r2SCAN+D4 gives CsRbBr2F2 (Cmcm) a volume of 28.6 Å³/atom.
PBEsol predicts that Sc4CSe2S (I-4m2) has a volume of 17.4 Å³/atom.